First-principles data

An O atom (bonded to 2 In and 2 Zn; 3.39 Å from the defect) at interstitial H (charge +1; as a hydroxyl; nearest metals Ga at 2.5 Å, Ga at 2.6 Å, Zn at 2.6 Å, In at 2.7 Å and Ga at 2.9 Å) in underdense amorphous InGaZnO₄ of density 5.24 g/cm³ was studied in LAK on r²SCAN geometries (remark: such values missed their lab check; a learned potential made the glass), where its NQCC C_Q for ¹⁷O equals -1.34 MHz.